Simulation summary

With PET-OMat-S (machine-learned potential), we obtain for Zr2MnVPt4 in Cmmm a GH of 72.61 GPa, a Hill Young's modulus EH of 185.0 GPa, a Poisson's ratio νH in the Hill approximation of 0.274, a longitudinal wave speed cL in a polycrystal of 4.124 km/s, a polycrystalline transverse sound velocity of 2.301 km/s and a θD^el of 301.6 K.